Compound  Symmetry  System  Functional  Remark  Result
a-In-Zn-O (cation ratio In:Zn = 1:2)  -  O atom (neighbours Zn at 1.92 Å (which has 4 O), Zn at 1.99 Å (4 O), Zn at 2.11 Å (4 O), In at 2.12 Å (4 O); 2.94 Å from the defect) at an O vacancy (charge +1; the missing O was bonded to 1 In and 3 Zn; nearest metals In at 2.2 Å, Zn at 2.4 Å, Zn at 2.5 Å, Zn at 2.6 Å and Zn at 3.3 Å)  HSE06 on r2SCAN geometries  not checked against measurements; a learned potential made the glass; the structure isn't a minimum in HSE06; it may ionize in a larger cell; this form is never the stable one in HSE06  ¹⁷O isotropic hfcc -65.4 MHz; oxygen-17 principal hyperfine parameter A of smallest magnitude -50.4 MHz; ¹⁷O hyperfine coupling A<sub>yy</sub> (intermediate-magnitude principal value) -50.8 MHz; ¹⁷O hyperfine coupling A<sub>zz</sub> (largest-magnitude principal value) -95.0 MHz
AsH<sub>3</sub> on clean anatase TiO<sub>2</sub>(101)  -  non-dissociative adsorption, θ = 0.86 nm⁻²  r2SCAN+rVV10  -  total Bader charge summed over the adsorbate atoms, net of nuclear charge 0.10 e; VL shift upon adsorption -0.50 eV
diamond-cubic germanium  -  Ge self-interstitial, at the measured lattice, charge 0, atom: Ge with 7 Ge at 2.43 to 3.02 Å, part of the defect  HSE06 ΔSCF on r2SCAN geometries  such values missed their lab check; one k-point can split like atoms by about 0.3 eV  Ge 2p core-level binding energy shift from the defect-free crystal -0.27 eV
low-density a-InGaZnO<sub>4</sub> (ρ = 4.75 g/cm³)  -  Zn atom (bonded to 4 O at 1.89 to 1.96 Å), pristine structure from quench run 8  HSE06 on r2SCAN geometries  such values missed their lab check; a learned potential made the glass  C_Q(⁶⁷Zn) 14.4 MHz
substitutional Ni at the Mo site 3.1 Å below the Si-terminated (112) surface of tetragonal MoSi<sub>2</sub>  -  -  rev-vdW-DF2  this method missed its lab check on pure metals  substitutional incorporation energy of Ni from its ferromagnetic elemental solid, with the displaced Mo placed in solid Mo 1.30 eV; energy of segregation from the corresponding site 5.0 Å deep to this site (negative if favorable) -0.53 eV
binding of C<sub>2</sub>O<sub>4</sub>²⁻ to [Ce(H<sub>2</sub>O)<sub>8</sub>]³⁺ in water to give [Ce(C<sub>2</sub>O<sub>4</sub>)(H<sub>2</sub>O)<sub>6</sub>]⁺ and 2 H<sub>2</sub>O  -  ligand, in any protonation state: oxalate  PBE0-D3(BJ)/SMD//B3LYP-D4 with no outer waters  the same calculation in ωB97M-V/SMD missed its lab check; the method's mean absolute error on like measurements is 8.8 log units  decadic logarithm of the complexation constant at 25 °C 14.2
electron-induced heterolysis Pt(OAc)<sub>2</sub> → Pt(OAc)⁺ + OAc⁻ in the gas phase  -  -  ωB97M-V//ωB97X-D3(BJ)  not checked against measurements  minimum energy thermochemically required for the reaction at 0 K 9.60 eV
sinoite (disilicon dinitride oxide)  -  substitutional Pb on the Si site  G₀W₀@r2SCAN + r2SCAN relaxation energies  spin-orbit coupling matters here, and is left out; a charge may not be stable; an unsure finite-size correction; the carriers may be the host's own; the host's gap may be too narrow; not converged with the cell's size; not checked against measurements  charge-state transition level (4-/2-) referenced to the VBM 7.17 eV
fluorinated α-Al<sub>2</sub>O<sub>3</sub> (0001) surface with an F coverage of 10.2 nm⁻²  -  top Al atom (originally bonded to 3 F and 3 O) carrying 1 CO, rebuilt surface structure, A<sub>cell</sub> = 1.37 nm²  r2SCAN+rVV10  the starting site has a lower form; the surface has many rebuilt forms, and lower ones may exist  Bader net atomic charge (NAC) of Al 2.60 e; total ligand charge from Bader analysis 0.01 e; outward displacement of the Al atom -0.11 Å; smallest bond length linking the aluminum atom to the surface 1.76 Å; number of bonds anchoring the aluminum atom to the surface that remain 5
gas-phase DEA reaction RhHCl + e⁻ → RhH + Cl⁻  -  -  ωB97M-V//ωB97X-D3(BJ)  not checked against measurements  minimum energy thermochemically required for the reaction at 0 K -0.38 eV
α-cristobalite SiO<sub>2</sub>(101) surface with 4.9 single silanol groups per nm²  -  band of the bend of OH bonded to Si (mixed with the bend of CH bonded to two C and Ru; 2 modes per cell) at the reacting site after the step O-H* + Ru(EtCp)(dmpd) → O-Ru(EtCp)* + Hdmpd (dmpd = 2,4-dimethylpentadienyl), lateral cell size 1.6 nm²  DFT-PBEsol  not checked against measurements; the product may have lower forms; rough, from few k-points  IR band intensity per simulation cell (sum over both field directions parallel to the surface) 21 km/mol
otherwise H-covered Si(001)-2×1, with one P atom just under the site  -  reaction Cl* + H* → HCl(g) (recombinative desorption) at the two atoms of one dimer (Si-Cl and Si-H), 2.36 nm² cell  r2SCAN+rVV10  -  transition-state interatomic distance of the Cl–H bond made in the reaction 1.62 Å; d(Si–H) at the TS (bond cleaved) 1.71 Å; d(Si–Cl) at the TS (bond cleaved) 3.37 Å; lower bound on ν<sub>imag</sub> at the transition state 597 cm^-1
clean Cu(111)  -  reaction Hf(NMe2)4 → Hf(NMe2)3* + NMe2* (Hf(NMe2)4 = tetrakis(dimethylamido)hafnium) at a full inhibitor layer of 1-hexyne (bound by BuCCH → C6H9* + ½ H2; 6.1 per nm²), less one molecule per cell,, 1.48 nm² periodic slab, gas held at 10 Pa  transition-state theory on r2SCAN+rVV10  not checked against measurements; a surface atom is drawn up, over an unknown barrier; from a constrained structure, not a true saddle; its electronic state is in doubt; the final products' energy is unknown; the inhibitors move aside, over an unknown barrier; with estimated vibrations  log10 of the net rate per site in s⁻¹ at 150 °C, ignoring competing reactions -50.0; log10 of the net rate per site in s⁻¹ at 250 °C, ignoring competing reactions -41.5; log10 of the net rate per site in s⁻¹ at 350 °C, ignoring competing reactions -35.7
Ir(C<sub>2</sub>H<sub>4</sub>)(acac)(a) → Ir(C<sub>2</sub>H<sub>4</sub>)(a) + acac(a) on iridium(111)  -  acac: acetylacetonate  optB88-vdW//rev-vdW-DF2  this method puts whole depositions too far uphill  reaction energy with each species adsorbed separately 0.01 eV
the gas-phase dissociation MoCpH(CO)2 → MoH(CO)2 + Cp  -  -  ωB97M-V//ωB97X-D3(BJ)  not checked against measurements; a ground state's spin is unsure  ΔE<sub>diss</sub>(0 K) 4.36 eV
reaction RuCp(CO)* → Ru(CO)* + (Cp)* on Ru(10-11)  -  -  r2SCAN+rVV10//rev-vdW-DF2  this method puts whole depositions too far uphill  reaction energy with each species adsorbed separately -0.17 eV
gaseous SnCl3(OiPr)  -  name: trichloro(isopropoxo)tin  ωB97M-V//ωB97X-D3(BJ)  -  E(anion//anion) − E(anion//neutral) -1.38 eV
cubic molybdenum (Mo)  Im-3m  Cl in an interstitial position, 1 bar Cl<sub>2</sub> atmosphere, in the absence of compound formation  RPBE on rescaled r2SCAN geometries  not checked against measurements  log₁₀ solubility of Cl (Cl/host atomic ratio) at 100 °C -89.7; log₁₀ solubility of Cl (Cl/host atomic ratio) at 400 °C -51.6; log₁₀ solubility of Cl (Cl/host atomic ratio) at 800 °C -33.9
hydroxylated monoclinic ZrO2(-111), with 4.5 bridging OH per nm²  -  bis(ethylcyclopentadienyl)ruthenium adsorbed on a full inhibitor layer of 3-hexyne (bound by hexyne + H* → C6H11*; 3.0 per nm²), less one molecule per cell,, 1.33 nm² cell, gas at 10 Pa  transition-state theory on optB88-vdW//r2SCAN+rVV10  not checked against measurements; the reference layer relaxed to a lower form; with estimated vibrations  log10(θ) at adsorption-desorption equilibrium for the intact molecule, 250 °C, reactions ignored -5.9
orthorhombic Pca2_1 HfO<sub>2</sub> with Al and Sc on 3.12% and 3.12% of the cation sites and compensating V_O on 1.56% of the O sites  -  zero stress, one Hf<sub>30</sub>AlScO<sub>63</sub> SQS supercell, coherent switching path through the t-phase  r2SCAN+rVV10  -  anion switching displacement relative to the cations (mean) 0.536 Å; effective charge of an anion over its travel -1.93 e
Si<sub>44</sub>N<sub>62</sub>H<sub>26</sub> supercell representing amorphous SiN:H with 20 at% H  -  one CH4 molecule, passing through one cell's bottleneck ring (9 Si, 9 N), centered 1.72 Å from the nearest glass atom before insertion, nearest contact H···H = 1.74 Å  r2SCAN+rVV10  not checked against measurements; the glass is a bond-switching model  activation energy of permeability (peak of the lowest-barrier path across the glass, gas-phase reference) 1.72 eV; migration barrier from the lowest-energy site to the highest saddle point on the most favorable path through the glass 2.12 eV; ΔE<sub>ZPE</sub> for the barrier to permeation 0.15 eV
baddeleyite-type hafnium oxide  -  Ti in an interstitial position, charge +3, spin 1/2, about C1 symmetry, nucleus: Ti with 6 O at 1.89 to 2.67 Å and 2 Hf at 2.57 to 2.69 Å, part of the defect and with the most spin  r2SCAN on HSE06 geometries  transition-metal guests' couplings missed their lab check; the orbital term is left out, and may be large; in a test radical the isotropic part was over 25% off the all-electron value  A<sub>dip</sub>(⁴⁷Ti) (A∥ = A<sub>iso</sub> + 2A_dip) 9.72 MHz
bare, unpassivated (110) RuAl  -  C atom (in C14H17Ru; bonded to H and 2 C, and to 2 Ru of the surface) of reacted Ru(EtCp)2 (split into C14H17Ru (on Al and Ru) and H (on Ru)), surface coverage 1.00 nm⁻²  r2SCAN+rVV10  other products may be lower  length of the C–H bond 1.21 Å; minimum C–C bond length 1.47 Å; d<sub>max</sub>(C–C) 1.50 Å; d<sub>min</sub>(C_ads–Ru_surf) 2.13 Å; longest C–Ru bond length to the surface 2.33 Å; z coordinate relative to the highest non-hydrogen atom of the slab without adsorbate 1.8 Å
amorphous InGaZnO_x (In/Ga/Zn molar ratio 1/1/4)  -  O atom (bonded to 1 Ga and 3 Zn at 1.84 to 2.22 Å), pristine structure from quench run 2  r2SCAN with semicore states  such values missed their lab check; a learned potential made the glass  ¹⁷O C_Q -3.41 MHz
gas-phase dissociation AlF3(NCMe) → AlF2(NCMe) + F  -  NCMe: acetonitrile  r2SCAN-D4//ωB97X-D3(BJ)  not checked against measurements  ΔE<sub>diss</sub>(0 K) 6.98 eV
surface step Si<sub>3</sub>H<sub>8</sub>* + Cl* ⟶ SiH<sub>3</sub>SiH<sub>2</sub>SiH<sub>2</sub>* + HCl* on NiSi<sub>2</sub>(111) terminated by Si  -  -  rev-vdW-DF2  this method missed its lab check  activation energy relative to the separately adsorbed reactants 1.45 eV
shorted thin-film capacitor of wurtzite-structured AlN(0001) with Ti-terminated TiC(111) as top and bottom electrodes  -  film: 8 cation layers, single domain, electrodes: cubic (B1) TiC strained to film, interfaces: abrupt  PBEsol on r2SCAN+rVV10 geometries  not checked against measurements  E<sub>z</sub> in the film (+z along the out-of-plane polarization) 4.2 MV/cm
an extra Cu atom in amorphous HfAl2O5  -  charge +1, Fermi level at mid-gap, mean over cells' lowest sites  DD-PBE0 on r2SCAN geometries  not checked against measurements; a learned potential made the glass; the glass settled further in some cells  formation energy with μ_Cu set to the energy of an isolated Cu atom -2.64 eV
AlN(0001) slab with three F adatoms per four first-layer Al atoms  -  surface Al atom (bonded to 3 N, and to Cl of the adsorbate; 1.8 Å below the adsorbate-free surface's top heavy atom) beside reacted AlCl3 (split into AlCl2 (on Al and F) and Cl (on Al)), surface coverage 1.00 nm⁻²  r2SCAN ΔSCF on r2SCAN+rVV10 geometries  its lab check passed, but had no case like this; the slab has an unscreened polarization field; the slab's own field lowers the top's lines by roughly 0.55 eV against the substrate's; its calibration, in a metal, may not carry over; other products may be lower  Al 2p3/2 XPS binding energy referred to the vacuum level of the surface before adsorption and calibrated to a single measured peak 80.38 eV
polar orthorhombic (Pca21) HfO2 with Mg on 3.12% of the cation sites and compensating vacancies on 1.56% of the O sites  -  clamped to the polar phase's (001) plane at +3% biaxial strain, in its own lowest orientation, one quasi-random Hf31MgO63 cell  r2SCAN+rVV10  not checked against measurements  pseudocubic short-axis length 4.933 Å; length of the middle pseudocubic axis 5.166 Å; longest pseudocubic axis 5.379 Å
gas-phase reaction MoCl5 + Si(OH)(CH3)(OSiH3)2 → Mo(OSi(CH3)(OSiH3)2)Cl4 + HCl  -  second reactant: a molecular model of a silanol beside a methyl; surface modeled: a low-k organosilicate  ωB97M-V//ωB97X-D3(BJ)  -  Eckart transmission coefficient for the highest-energy transition state at 100 °C 1; Eckart transmission coefficient for the highest-energy transition state at 200 °C 1; Eckart transmission coefficient for the highest-energy transition state at 300 °C 1; Eckart transmission coefficient for the highest-energy transition state at 400 °C 1
CH<sub>3</sub>CH<sub>2</sub>CHC(ads) → CH<sub>3</sub>CHCHC(ads) + H(ads) on the W(110) surface  -  -  harmonic transition-state theory on r2SCAN+rVV10//rev-vdW-DF2  the same calculation in rev-vdW-DF2 missed its lab check on barriers  log10 of the forward rate constant in s⁻¹ at 200 °C 10.8; log10 of the forward rate constant in s⁻¹ at 300 °C 11.2; log10 of the forward rate constant in s⁻¹ at 400 °C 11.5; base-10 logarithm of the per-site reverse rate constant in s⁻¹ at 300 °C and unit coverages 4.4